Simulation summary

tetragonal BaSr<sub>2</sub>CaO<sub>4</sub> (P4/mmm, No. 123) | HSE12 (remark: doubtful: it includes the strain energy of another functional's geometry) | energy of mixing from Sr3CaO4 and Ba3CaO4 in the Pm-3m structure 32.98 meV/atom